First-principles data

formula; space group; case; method; remark; result
AlN (aluminum nitride); -; beryllium-beryllium pair (Be_{Al}–Be_{Al}), most stable configuration of each charge state; HSE06; not checked against measurements; "hydrostatic strain-induced shift in formation energy for charge state q = -1 at ΔV/V = -1.5%, with EF at the valence band maximum -126 meV; hydrostatic strain-induced shift in formation energy for charge state q = -1 at ΔV/V = +1.5%, with EF at the valence band maximum 112 meV; change in defect formation energy at -2% biaxial strain in the (001) plane for charge state -1, with the Fermi level at the VBM -180 meV; change in defect formation energy at +2% biaxial strain in the (001) plane for charge state -1, with the Fermi level at the VBM 109 meV; ΔE_form (-1% strain, uniaxial stress ∥ [100], q = -1, EF at VBM, most stable orientation) -25 meV; ΔE_form (+1% strain, uniaxial stress ∥ [100], q = -1, EF at VBM, most stable orientation) 20 meV"
alpha-Al2O3; R-3c; C on O's site next to N on O's site, in its lowest form at each charge; HSE06; "the spin is unsure; the supercell may bias an open shell's anisotropy; not checked against measurements"; "hydrostatic strain-induced shift in formation energy for charge state q = +1 at ΔV/V = -1.5%, with EF at the valence band maximum 169 meV; hydrostatic strain-induced shift in formation energy for charge state q = +1 at ΔV/V = +1.5%, with EF at the valence band maximum -170 meV; change in defect formation energy at -2% biaxial strain in the (001) plane for charge state +1, with the Fermi level at the VBM 512 meV; change in defect formation energy at +2% biaxial strain in the (001) plane for charge state +1, with the Fermi level at the VBM -314 meV; ΔE_form (-1% strain, uniaxial stress ∥ [100], q = +1, EF at VBM, most stable orientation) 58 meV; ΔE_form (+1% strain, uniaxial stress ∥ [100], q = +1, EF at VBM, most stable orientation) -81 meV"
beta-Ga2O3; C2/m; Ca on Ga's site next to N on O's site, in its lowest form at each charge; HSE06; "the supercell may bias an open shell's anisotropy; not checked against measurements"; "hydrostatic strain-induced shift in formation energy for charge state q = +3 at ΔV/V = -1.5%, with EF at the valence band maximum 341 meV; hydrostatic strain-induced shift in formation energy for charge state q = +3 at ΔV/V = +1.5%, with EF at the valence band maximum -354 meV; change in defect formation energy at -2% biaxial strain in the (001) plane for charge state +3, with the Fermi level at the VBM 458 meV; change in defect formation energy at +2% biaxial strain in the (001) plane for charge state +3, with the Fermi level at the VBM -227 meV; formation energy change ΔE_form at the VBM for defect charge +3 (uniaxial stress ∥ [100], -1% strain) -4 meV; formation energy change ΔE_form at the VBM for defect charge +3 (uniaxial stress ∥ [100], +1% strain) 6 meV"
zinc-blende ZnS; F-43m; S on Zn's site, in its lowest form at each charge; HSE06; not checked against measurements; "change in defect formation energy at -1.5% volumetric strain under hydrostatic deformation, charge state 0 71 meV; change in defect formation energy at +1.5% volumetric strain under hydrostatic deformation, charge state 0 -76 meV; ΔEf at -2% biaxial strain in the (001) plane, lowest-energy defect orientation, q = 0 -52 meV; ΔEf at +2% biaxial strain in the (001) plane, lowest-energy defect orientation, q = 0 -156 meV; formation enthalpy change of the defect in charge state 0 with uniaxial loading along [110] to -1% strain, preferred orientation -53 meV; formation enthalpy change of the defect in charge state 0 with uniaxial loading along [110] to +1% strain, preferred orientation -40 meV"
α-quartz SiO2; P3221; C on Si's site next to Hf on Si's site, in its lowest form at each charge; HSE06; "the supercell may bias an open shell's anisotropy; not checked against measurements"; "hydrostatic strain-induced shift in formation energy for charge state q = +1 at ΔV/V = -1.5%, with EF at the valence band maximum 47 meV; hydrostatic strain-induced shift in formation energy for charge state q = +1 at ΔV/V = +1.5%, with EF at the valence band maximum -42 meV; change in defect formation energy at -2% biaxial strain in the (001) plane for charge state +1, with the Fermi level at the VBM 152 meV; change in defect formation energy at +2% biaxial strain in the (001) plane for charge state +1, with the Fermi level at the VBM -176 meV; ΔE_form (-1% strain, uniaxial stress ∥ [100], q = +1, EF at VBM, most stable orientation) 24 meV; ΔE_form (+1% strain, uniaxial stress ∥ [100], q = +1, EF at VBM, most stable orientation) -36 meV"
zincblende Si0.5Ge0.5; -; gold on the silicon site, atomically ordered alloy, global-minimum geometry for each charge state q; HSE06; "the spin is unsure; not checked against measurements"; "change in defect formation energy at -1.5% volumetric strain under hydrostatic deformation, charge state 0 41 meV; change in defect formation energy at +1.5% volumetric strain under hydrostatic deformation, charge state 0 -42 meV; ΔEf at -2% biaxial strain in the (001) plane, lowest-energy defect orientation, q = 0 -194 meV; ΔEf at +2% biaxial strain in the (001) plane, lowest-energy defect orientation, q = 0 -299 meV; formation enthalpy change of the defect in charge state 0 with uniaxial loading along [110] to +1% strain, preferred orientation -114 meV"
rutile tin dioxide; P4_2/mnm; calcium on the tin site, most stable configuration of each charge state; HSE06; "the supercell may bias an open shell's anisotropy; not checked against measurements"; "hydrostatic strain-induced shift in formation energy for charge state q = -1 at ΔV/V = -1.5%, with EF at the valence band maximum 244 meV; hydrostatic strain-induced shift in formation energy for charge state q = -1 at ΔV/V = +1.5%, with EF at the valence band maximum -242 meV; change in defect formation energy at -2% biaxial strain in the (001) plane for charge state -1, with the Fermi level at the VBM 406 meV; change in defect formation energy at +2% biaxial strain in the (001) plane for charge state -1, with the Fermi level at the VBM -375 meV; formation energy change ΔE_form at the VBM for defect charge -1 (uniaxial stress ∥ [100], -1% strain) 40 meV; formation energy change ΔE_form at the VBM for defect charge -1 (uniaxial stress ∥ [100], +1% strain) -41 meV"
InP (indium phosphide); -; hydrogen-sulfur pair (H_{i}–S_{P}), most stable configuration of each charge state; HSE06; -; "change in defect formation energy at -1.5% volumetric strain under hydrostatic deformation, charge state 0 38 meV; change in defect formation energy at +1.5% volumetric strain under hydrostatic deformation, charge state 0 -41 meV; ΔEf at -2% biaxial strain in the (001) plane, lowest-energy defect orientation, q = 0 47 meV; ΔEf at +2% biaxial strain in the (001) plane, lowest-energy defect orientation, q = 0 -49 meV; formation enthalpy change of the defect in charge state 0 with uniaxial loading along [110] to -1% strain, preferred orientation 7 meV; formation enthalpy change of the defect in charge state 0 with uniaxial loading along [110] to +1% strain, preferred orientation -18 meV"
4H-silicon carbide; -; nitrogen-magnesium pair (N_{C}–Mg_{Si}), most stable configuration of each charge state; HSE06; not checked against measurements; "hydrostatic strain-induced shift in formation energy for charge state q = -1 at ΔV/V = -1.5%, with EF at the valence band maximum 95 meV; hydrostatic strain-induced shift in formation energy for charge state q = -1 at ΔV/V = +1.5%, with EF at the valence band maximum -97 meV; change in defect formation energy at -2% biaxial strain in the (001) plane for charge state -1, with the Fermi level at the VBM 184 meV; change in defect formation energy at +2% biaxial strain in the (001) plane for charge state -1, with the Fermi level at the VBM -388 meV; ΔE_form (-1% strain, uniaxial stress ∥ [100], q = -1, EF at VBM, most stable orientation) -27 meV; ΔE_form (+1% strain, uniaxial stress ∥ [100], q = -1, EF at VBM, most stable orientation) -101 meV"
ZnO (zinc oxide); -; sulfur-silver pair (S_{O}–Ag_{Zn}), most stable configuration of each charge state; HSE06; not checked against measurements; "hydrostatic strain-induced shift in formation energy for charge state q = +3 at ΔV/V = -1.5%, with EF at the valence band maximum 390 meV; hydrostatic strain-induced shift in formation energy for charge state q = +3 at ΔV/V = +1.5%, with EF at the valence band maximum -403 meV; change in defect formation energy at -2% biaxial strain in the (001) plane for charge state +3, with the Fermi level at the VBM 684 meV; change in defect formation energy at +2% biaxial strain in the (001) plane for charge state +3, with the Fermi level at the VBM -790 meV; ΔE_form (-1% strain, uniaxial stress ∥ [100], q = +3, EF at VBM, most stable orientation) 119 meV; ΔE_form (+1% strain, uniaxial stress ∥ [100], q = +3, EF at VBM, most stable orientation) -91 meV"
beta-silicon nitride; -; magnesium-aluminum pair (Mg_{Si}–Al_{Si}), most stable configuration of each charge state; HSE06; "the supercell may bias an open shell's anisotropy; not checked against measurements"; "change in defect formation energy at -1.5% volumetric strain under hydrostatic deformation, charge state 0 258 meV; change in defect formation energy at +1.5% volumetric strain under hydrostatic deformation, charge state 0 -270 meV; formation enthalpy change of the defect in charge state 0 with -2% equibiaxial strain in the (001) plane 636 meV; formation enthalpy change of the defect in charge state 0 with +2% equibiaxial strain in the (001) plane -822 meV; formation enthalpy change of the defect in charge state 0 with uniaxial loading along [100] to -1% strain, preferred orientation 38 meV; formation enthalpy change of the defect in charge state 0 with uniaxial loading along [100] to +1% strain, preferred orientation -212 meV"
AlAs (aluminum arsenide); -; nickel on the aluminum site, most stable configuration of each charge state; HSE06; not checked against measurements; "hydrostatic strain-induced shift in formation energy for charge state q = -2 at ΔV/V = -1.5%, with EF at the valence band maximum -13 meV; hydrostatic strain-induced shift in formation energy for charge state q = -2 at ΔV/V = +1.5%, with EF at the valence band maximum 8 meV; change in defect formation energy at -2% biaxial strain in the (001) plane, most favorable orientation, charge state -2, Fermi level at the VBM -183 meV; change in defect formation energy at +2% biaxial strain in the (001) plane, most favorable orientation, charge state -2, Fermi level at the VBM -278 meV; ΔE_form (-1% strain, uniaxial stress ∥ [110], q = -2, EF at VBM, most stable orientation) -138 meV; ΔE_form (+1% strain, uniaxial stress ∥ [110], q = -2, EF at VBM, most stable orientation) -68 meV"
m-hafnium oxide; -; tantalum-nitrogen pair (Ta_{Hf}–N_{O}), most stable configuration of each charge state; HSE06; not checked against measurements; "change in defect formation energy at -1.5% volumetric strain under hydrostatic deformation, charge state 0 -44 meV; change in defect formation energy at +1.5% volumetric strain under hydrostatic deformation, charge state 0 49 meV; formation enthalpy change of the defect in charge state 0 with -2% equibiaxial strain in the (001) plane -123 meV; formation enthalpy change of the defect in charge state 0 with +2% equibiaxial strain in the (001) plane 120 meV; ΔEf (q = 0) at -1% strain under uniaxial stress along [100] -14 meV; ΔEf (q = 0) at +1% strain under uniaxial stress along [100] 17 meV"
rutile GeO2; P42/mnm; Cr on Ge's site, in its lowest form at each charge; HSE06; "the supercell may bias an open shell's anisotropy; not checked against measurements"; "change in defect formation energy at -1.5% volumetric strain under hydrostatic deformation, charge state 0 1 meV; change in defect formation energy at +1.5% volumetric strain under hydrostatic deformation, charge state 0 0 meV; formation enthalpy change of the defect in charge state 0 with -2% equibiaxial strain in the (001) plane -33 meV; formation enthalpy change of the defect in charge state 0 with +2% equibiaxial strain in the (001) plane 44 meV; ΔEf (q = 0) at -1% strain under uniaxial stress along [100] -5 meV; ΔEf (q = 0) at +1% strain under uniaxial stress along [100] 5 meV"
monoclinic zirconia; P2_1/c; nitrogen-gallium pair (N_{O}–Ga_{Zr}), most stable configuration of each charge state; HSE06; not checked against measurements; "hydrostatic strain-induced shift in formation energy for charge state q = +4 at ΔV/V = -1.5%, with EF at the valence band maximum 129 meV; hydrostatic strain-induced shift in formation energy for charge state q = +4 at ΔV/V = +1.5%, with EF at the valence band maximum -197 meV; change in defect formation energy at -2% biaxial strain in the (001) plane for charge state +4, with the Fermi level at the VBM -98 meV; change in defect formation energy at +2% biaxial strain in the (001) plane for charge state +4, with the Fermi level at the VBM -236 meV; formation energy change ΔE_form at the VBM for defect charge +4 (uniaxial stress ∥ [100], -1% strain) -64 meV; formation energy change ΔE_form at the VBM for defect charge +4 (uniaxial stress ∥ [100], +1% strain) 40 meV"
GaAs (gallium arsenide); -; beryllium-arsenic pair (Be_{Ga}–As_{Ga}), most stable configuration of each charge state; HSE06; -; "change in defect formation energy at -1.5% volumetric strain under hydrostatic deformation, charge state 0 -46 meV; change in defect formation energy at +1.5% volumetric strain under hydrostatic deformation, charge state 0 42 meV; ΔEf at -2% biaxial strain in the (001) plane, lowest-energy defect orientation, q = 0 -84 meV; ΔEf at +2% biaxial strain in the (001) plane, lowest-energy defect orientation, q = 0 53 meV; formation enthalpy change of the defect in charge state 0 with uniaxial loading along [110] to -1% strain, preferred orientation -27 meV; formation enthalpy change of the defect in charge state 0 with uniaxial loading along [110] to +1% strain, preferred orientation 5 meV"
HfZrO4; Pc; Sr on Hf's site next to Ti on Hf's site, an ordered alloy, in its lowest form at each charge; HSE06; "the pair may not be bound; the supercell may bias an open shell's anisotropy; not checked against measurements"; "hydrostatic strain-induced shift in formation energy for charge state q = -3 at ΔV/V = -1.5%, with EF at the valence band maximum 316 meV; hydrostatic strain-induced shift in formation energy for charge state q = -3 at ΔV/V = +1.5%, with EF at the valence band maximum -307 meV; change in defect formation energy at -2% biaxial strain in the (001) plane for charge state -3, with the Fermi level at the VBM 400 meV; change in defect formation energy at +2% biaxial strain in the (001) plane for charge state -3, with the Fermi level at the VBM -474 meV; formation energy change ΔE_form at the VBM for defect charge -3 (uniaxial stress ∥ [100], -1% strain) 14 meV; formation energy change ΔE_form at the VBM for defect charge -3 (uniaxial stress ∥ [100], +1% strain) -32 meV"
wurtzite GaN; P63mc; Mn on Ga's site next to a vacancy of N, in its lowest form at each charge; HSE06; not checked against measurements; "hydrostatic strain-induced shift in formation energy for charge state q = +1 at ΔV/V = -1.5%, with EF at the valence band maximum -22 meV; hydrostatic strain-induced shift in formation energy for charge state q = +1 at ΔV/V = +1.5%, with EF at the valence band maximum 7 meV; change in defect formation energy at -2% biaxial strain in the (001) plane for charge state +1, with the Fermi level at the VBM 125 meV; change in defect formation energy at +2% biaxial strain in the (001) plane for charge state +1, with the Fermi level at the VBM -96 meV; ΔE_form (-1% strain, uniaxial stress ∥ [100], q = +1, EF at VBM, most stable orientation) 60 meV; ΔE_form (+1% strain, uniaxial stress ∥ [100], q = +1, EF at VBM, most stable orientation) -7 meV"
zincblende boron arsenide; -; bismuth on the boron site, most stable configuration of each charge state; HSE06; not checked against measurements; "hydrostatic strain-induced shift in formation energy for charge state q = +1 at ΔV/V = -1.5%, with EF at the valence band maximum 394 meV; hydrostatic strain-induced shift in formation energy for charge state q = +1 at ΔV/V = +1.5%, with EF at the valence band maximum -383 meV; change in defect formation energy at -2% biaxial strain in the (001) plane, most favorable orientation, charge state +1, Fermi level at the VBM 898 meV; change in defect formation energy at +2% biaxial strain in the (001) plane, most favorable orientation, charge state +1, Fermi level at the VBM -595 meV; ΔE_form (-1% strain, uniaxial stress ∥ [110], q = +1, EF at VBM, most stable orientation) 256 meV; ΔE_form (+1% strain, uniaxial stress ∥ [110], q = +1, EF at VBM, most stable orientation) -155 meV"
cubic indium oxide; -; gallium on the indium site, most stable configuration of each charge state; HSE06; "the supercell may bias an open shell's anisotropy; not checked against measurements"; "hydrostatic strain-induced shift in formation energy for charge state q = +1 at ΔV/V = -1.5%, with EF at the valence band maximum -105 meV; hydrostatic strain-induced shift in formation energy for charge state q = +1 at ΔV/V = +1.5%, with EF at the valence band maximum 96 meV; change in defect formation energy at -2% biaxial strain in the (001) plane, most favorable orientation, charge state +1, Fermi level at the VBM -223 meV; change in defect formation energy at +2% biaxial strain in the (001) plane, most favorable orientation, charge state +1, Fermi level at the VBM 83 meV; ΔE_form (-1% strain, uniaxial stress ∥ [110], q = +1, EF at VBM, most stable orientation) -43 meV; ΔE_form (+1% strain, uniaxial stress ∥ [110], q = +1, EF at VBM, most stable orientation) 9 meV"
Si (silicon); -; tellurium-carbon pair (Te_{Si}–C_{Si}), most stable configuration of each charge state; HSE06; -; "change in defect formation energy at -1.5% volumetric strain under hydrostatic deformation, charge state 0 -73 meV; change in defect formation energy at +1.5% volumetric strain under hydrostatic deformation, charge state 0 66 meV; ΔEf at -2% biaxial strain in the (001) plane, lowest-energy defect orientation, q = 0 -155 meV; ΔEf at +2% biaxial strain in the (001) plane, lowest-energy defect orientation, q = 0 82 meV; formation enthalpy change of the defect in charge state 0 with uniaxial loading along [110] to -1% strain, preferred orientation -99 meV; formation enthalpy change of the defect in charge state 0 with uniaxial loading along [110] to +1% strain, preferred orientation -48 meV"
Cu2O (cuprous oxide); Pn-3m; zinc-sodium pair (Zn_{Cu}–Na_{Cu}), most stable configuration of each charge state; HSE06; not checked against measurements; "hydrostatic strain-induced shift in formation energy for charge state q = +1 at ΔV/V = -1.5%, with EF at the valence band maximum 112 meV; hydrostatic strain-induced shift in formation energy for charge state q = +1 at ΔV/V = +1.5%, with EF at the valence band maximum -112 meV; change in defect formation energy at -2% biaxial strain in the (001) plane, most favorable orientation, charge state +1, Fermi level at the VBM 92 meV; change in defect formation energy at +2% biaxial strain in the (001) plane, most favorable orientation, charge state +1, Fermi level at the VBM 42 meV; ΔE_form (-1% strain, uniaxial stress ∥ [110], q = +1, EF at VBM, most stable orientation) 13 meV; ΔE_form (+1% strain, uniaxial stress ∥ [110], q = +1, EF at VBM, most stable orientation) -8 meV"
HfSiO4; I41/amd; P on Si's site next to P on Si's site, in its lowest form at each charge; HSE06; not checked against measurements; "change in defect formation energy at -1.5% volumetric strain under hydrostatic deformation, charge state 0 54 meV; change in defect formation energy at +1.5% volumetric strain under hydrostatic deformation, charge state 0 -68 meV; formation enthalpy change of the defect in charge state 0 with -2% equibiaxial strain in the (001) plane 1 meV; formation enthalpy change of the defect in charge state 0 with +2% equibiaxial strain in the (001) plane -80 meV; formation enthalpy change of the defect in charge state 0 with uniaxial loading along [100] to -1% strain, preferred orientation 0 meV; formation enthalpy change of the defect in charge state 0 with uniaxial loading along [100] to +1% strain, preferred orientation -12 meV"
MgO; Fm-3m; N on O's site next to Na on Mg's site, in its lowest form at each charge; HSE06; "the supercell may bias an open shell's anisotropy; not checked against measurements"; "hydrostatic strain-induced shift in formation energy for charge state q = -1 at ΔV/V = -1.5%, with EF at the valence band maximum 134 meV; hydrostatic strain-induced shift in formation energy for charge state q = -1 at ΔV/V = +1.5%, with EF at the valence band maximum -133 meV; change in defect formation energy at -2% biaxial strain in the (001) plane, most favorable orientation, charge state -1, Fermi level at the VBM 195 meV; change in defect formation energy at +2% biaxial strain in the (001) plane, most favorable orientation, charge state -1, Fermi level at the VBM -265 meV; ΔE_form (-1% strain, uniaxial stress ∥ [110], q = -1, EF at VBM, most stable orientation) 20 meV; ΔE_form (+1% strain, uniaxial stress ∥ [110], q = -1, EF at VBM, most stable orientation) -105 meV"